Simulation summary

amorphous InGaZnO4 of low density (5.53 g/cm³), In atom (bonded to 5 O; 2.81 Å from the defect) at interstitial H (charge -1; as a hydroxyl; nearest metals Ga at 2.4 Å, In at 2.8 Å, In at 2.8 Å, Ga at 2.9 Å and Zn at 2.9 Å)
functional: HSE06 on r2SCAN geometries
remark: such values missed their lab check, which had only other elements; a learned potential made the glass; it may ionize in a larger cell; metals trap two of the electrons, and in HSE06 such forms are almost never as stable as charge +1; includes a lasting rearrangement of the glass
quadrupole coupling C_Q of ¹¹⁵In: -138 MHz